{"compound": "YPd2Si", "space_group": "P63/mmc", "system": "(10-10) surface, 11.0 Å film", "method": "GGA-PBEsol", "work function [eV]": 3.52}